Computed values

Mg2Zr3In3 in C222 by HSE12s (remark: doubtful: the cell and its end members may not have kept one structure) => enthalpy of mixing ΔH_mix from the I4/mmm end members MgZr3 and MgIn3 -130.9 meV atom⁻¹